| formula | space group | case | theory | remark | result | experimental value |
|---|---|---|---|---|---|---|
| Nb₄IrPd₃Si₄ | Pm, No. 6 | Zr substituting for Nb (site 3 of 4), on 1 of 8 sublattice sites | r²SCAN | - | substitutional energy -0.86 eV | - |
| Rh₈Pt₃ | C2/m, No. 12 | neutral Rh monovacancy (site 1 of 4), Rh-rich environment, 33 atoms per supercell | r²SCAN | - | defect formation energy 1.23 eV | - |
| Ba₂Ru₇O₁₈ | P-1, No. 2 | Al substituting for O (site 3 of 9), on 1 of 18 sublattice sites | MACE-MPA-0 (machine-learned potential) | - | substitutional energy 0.15 eV | - |
| CuSnSbSe₃ (010) surface | P2₁/m, No. 11 | 8.0-Å-thick slab | HSE06 | - | computed energy band gap 0.97 eV | - |
| Ta₅Fe (101) surface | P4/mmm, No. 123 | 6.0-Å-thick slab | r²SCAN | - | WF 3.73 eV | - |
| Ba₂PtAuAl₄ | - | thin (010)-oriented layer, around 8 Å in thickness, indices relative to the ordered structure's axes, outermost Al exchanged for In | PBEsol | - | mean nearest-neighbour (NN) spacing 2.763 Å; z_max − z_min of the atomic positions 7.107 Å; distance from a substituted site to the nearest host atom in the film 2.715 Å | - |
| MgIn2 | Cm | (010) surface, 6.7 Å film | HSE06 | - | WF 3.89 eV | - |
| TaVMo | Imma, No. 74 | - | OFR2 | doubtful: it includes the strain energy of another functional's geometry | ΔHf -0.13 eV/atom | - |
| CrIr₄ | - | thin (110)-oriented layer, approximately 8 Å thick, {210} in cubic notation | SCAN+rVV10 | - | DOS within ~0.2 eV of EF 1.121 states/eV per atom; spin polarisation near the Fermi level 14.72 %; largest atomic spin magnetic moment 2.326 Bohr magnetons | - |
| stannite Cu₂CdSnSe₄ | I-42m, No. 121 | Ru substituting for Cu, on 1 of 8 sublattice sites | r²SCAN | doubtful | net μ_spin per cell 2.926 Bohr magnetons; largest atomic spin magnetic moment 1.655 Bohr magnetons | - |
| Hf2TiIr2PdZnIn2 | Amm2 | - | PET-MAD-S 1.6 (machine-learned potential) | - | V/N 17.4 Å^3/atom | - |
| Sc2PdCu | P4/mmm | (110) surface, 4.6 Å film | PBEsol | - | WF 3.43 eV | - |
| MgPdNiIn | F-43m, No. 216 | - | v2-sregTM | - | DOS within ~0.4 eV of EF 0.506 states/eV per atom | - |
| MgCd3SSe3 | Cm | (010) surface, 4.2 Å film | r²SCAN | - | VBM depth below vacuum 6.34 eV | - |
| RhPt₂Al₃ (110) surface | P4/mmm, No. 123 | 8.2-Å-thick slab | PET-OMAD-S (machine-learned potential) | - | surface energy per unit area 1.48 J/m² | - |
| Cu3Zn | C2/m | - | HSE06 | - | DOS within ~0.4 eV of EF 0.209 states/eV per atom | - |
| LiNbO3-type MgTiO₃ | - | Ir substituting for Ti, with 12.5% iridium | PBEsol0 | doubtful | computed maximum gap around the Fermi energy 2.263 eV; computed energy separation between the highest filled and lowest empty states 2.263 eV | undoped MgTiO3 (R-3): band gap 3.7 eV (298 K) |
| MnPt₅P | P4/mmm, No. 123 | neutral P self-interstitial, 28-site supercell | PBEsol | - | DOS within ~0.4 eV of EF 0.397 states/eV per atom; spin polarisation near the Fermi level 13.54 %; net μ_spin per cell 17.15 Bohr magnetons; largest atomic spin magnetic moment 3.882 Bohr magnetons | - |
| Au₇AgSn₂Sb₂ | C2/m, No. 12 | Ge substituting for Sn, on 1 of 8 sublattice sites | PBEsol | - | DOS within ~0.4 eV of EF 0.378 states/eV per atom | - |
| Pd2Au2AgCu2 | C2/m | neutral Au vacancy, 28-atom cell | r²SCAN | - | mean outward NN displacement Δr around the defect -0.062 Å; largest atomic shift in the host crystal 0.250 Å | - |
| PtGaSi | P4/nmm, No. 129 | neutral Si antisite on the Ga site, 24-atom host supercell, chemical potentials taken from the elemental phases | HSE06 | doubtful: it includes the strain energy of another functional's geometry | defect formation energy 0.24 eV | - |
| V₆RhGa | Pm-3, No. 200 | neutral vanadium monovacancy, 32-site supercell | HISS | - | DOS within ~0.4 eV of EF 0.645 states/eV per atom | - |
| Sc₄AsSe₄ (110) surface | I4/m, No. 87 | 6.0-Å-thick slab | vdW-DF-cx | - | DOS within ~0.2 eV of EF 0.644 states/eV per atom | - |
| MgPdGa (10-10) surface | P-62m, No. 189 | 14.9-Å-thick slab | PBEsol | - | DOS within ~0.2 eV of EF 0.363 states/eV per atom | - |
| InGaAl₃Sb₅ | Imm2, No. 44 | - | mBEEF | doubtful: it includes the strain energy of another functional's geometry | ΔHf -0.24 eV/atom | - |
| Sr2Ir4AlGe3 | P-4m2 | neutral Ge vacancy (4-fold site), 30-atom cell | HSE03 | - | DOS within ~0.4 eV of EF 0.332 states/eV per atom | - |
| BaSr3Pd | I4mm | - | optPBE-vdW | - | DOS within ~0.2 eV of EF 0.692 states/eV per atom | - |
| AlInGaTe₃ | C2/m, No. 12 | - | SCAN | doubtful: it includes the strain energy of another functional's geometry | mixing energy relative to In₂GaTe₃ and Al₂GaTe₃ in the C2/m structure 1.383 meV per atom | - |
| Ga₄AlPSb₄ | R3m, No. 160 | Zn substituting for Ga (site 3 of 4), on 1 of 12 sublattice sites | N12 | - | substitutional energy 0.54 eV | - |
| BaSn₂O₃ (001) surface | Imma, No. 74 | 15.4-Å-thick slab | optPBE-vdW | - | surface energy per unit area 0.36 J/m² | - |
| Zr₂TiVTe₈ | C2/m, No. 12 | - | LDA | - | DOS within ~0.4 eV of EF 0.534 states/eV per atom; spin polarisation near the Fermi level 35.58 %; largest atomic spin magnetic moment 1.358 Bohr magnetons | - |
| Nb₄Pt (100) surface | C2/m, No. 12 | 13.2-Å-thick slab | SOGGA | - | WF 3.62 eV | - |